GGA-PBEsol run on gallium(II) sulfide (GaS), nanosheet, biaxial strain ε_∥ = +3% finished: energy relative to the unstrained structure = 14.91 meV atom⁻¹, mean in-plane stress (σ_xx + σ_yy)/2 (negative in compression) = 2.814 N/m
SevenNet-0+D3(BJ) (machine-learned potential) run on trigonal WMoS2Te2 [No. 156], +1.5% equibiaxial strain in (0001), other strain components zero finished: energy relative to the unstrained structure = 5.271 meV atom⁻¹, average of the two in-plane principal stresses (tension taken as positive) = 2.647 GPa
PET-OMat-S (machine-learned potential) run on MnFePtNi [Pmmm], -1.2% biaxial strain in the (001) plane finished: energy relative to the unstrained structure = 3.566 meV atom⁻¹, average of the two in-plane principal stresses (tension taken as positive) = -4.518 GPa
PET-MAD-S 1.6 (machine-learned potential) run on orthorhombic TiCoSi [No. 62], -1.5% uniaxial strain parallel to [010] finished: energy relative to the unstrained structure = 1.366 meV atom⁻¹, uniaxial stress (tension positive) = -2.298 GPa
MACE-MPA-0 (machine-learned potential) run on hexagonal LaFeNi4 [No. 187], under biaxial strain of +1.5% in the (0001) plane finished: energy relative to the unstrained structure = 3.727 meV atom⁻¹, average of the two in-plane principal stresses (tension taken as positive) = 2.608 GPa
GGA-PBEsol run on cubic zinc(II) sulfide, +2% equibiaxial strain in (111), other strain components zero finished: energy relative to the unstrained structure = 8.144 meV atom⁻¹
GFN1-xTB (tight binding) run on monoclinic In2AlGaN4 [No. 8], under biaxial strain of +0.5% in the (100) plane finished: energy relative to the unstrained structure = 0.379 meV atom⁻¹, average of the two in-plane principal stresses (tension taken as positive) = 0.802 GPa
PET-OMAD-S (machine-learned potential) run on hexagonal Ga3NO3 [No. 176], under biaxial strain of +0.5% in the (0001) plane finished: energy relative to the unstrained structure = 0.521 meV atom⁻¹, average of the two in-plane principal stresses (tension taken as positive) = 1.297 GPa
EAM (force field) run on rhombohedral Ta2WCo9 [No. 160], [11-20] axis strained by +1.5%, remaining dimensions unchanged finished: energy relative to the unstrained structure = 2.285 meV atom⁻¹, uniaxial stress (tension positive) = 3.884 GPa
Stillinger-Weber (force field) run on rhombohedral ordered Cd0.6Hg0.4Te [No. 160], +2% equibiaxial strain in (100), other strain components zero finished: energy relative to the unstrained structure = 8.082 meV atom⁻¹, average of the two in-plane principal stresses (tension taken as positive) = 1.841 GPa
GGA-PBE run on monoclinic ordered GaP0.5As0.5 [No. 6], under biaxial strain of +2.4% in the (010) plane finished: energy relative to the unstrained structure = 11.96 meV atom⁻¹, average of the two in-plane principal stresses (tension taken as positive) = 3.437 GPa
DFT-LDA run on trigonal ordered ZnS0.5Se0.5 [No. 156], +2% uniaxial strain parallel to [11-20] finished: energy relative to the unstrained structure = 2.167 meV atom⁻¹, uniaxial stress (tension positive) = 1.796 GPa
PET-MAD-S 1.6+D3(BJ) (machine-learned potential) run on hexagonal MoWS2Se2 [No. 187], +1.5% equibiaxial strain in (0001), other strain components zero finished: energy relative to the unstrained structure = 7.474 meV atom⁻¹, average of the two in-plane principal stresses (tension taken as positive) = 3.913 GPa
GGA-PBE run on orthorhombic TiGeO4 [No. 65], under biaxial strain of -0.8% in the (001) plane finished: energy relative to the unstrained structure = 1.635 meV atom⁻¹, average of the two in-plane principal stresses (tension taken as positive) = -2.844 GPa
Stillinger-Weber (force field) run on rhombohedral Cd4ZnSe4Te [No. 160], +2% uniaxial strain parallel to [0001] finished: energy relative to the unstrained structure = 2.579 meV atom⁻¹, uniaxial stress (tension positive) = 1.507 GPa
GGA-PBE run on zinc-blende ZnSe [F-43m], -4.5% biaxial strain in the (001) plane finished: energy relative to the unstrained structure = 24.71 meV atom⁻¹, average of the two in-plane principal stresses (tension taken as positive) = -3.824 GPa